First-principles data

monoclinic ZrO2 (P21/c), Ga on Zr's site next to a vacancy of O, charge +2, spin 1/2, on the O site with 3 Zr at a mean 2.09 Å, about C1 symmetry, nucleus: Zr with 7 O at 2.04 to 2.30 Å, 4.47 Å from the atom with the most spin / DFT-HSE06 (remark: the isotropic part is numerically unsure by about 3 MHz; the isotropic part lacks core polarization) / ⁹¹Zr Fermi contact term A_iso: -1.31 MHz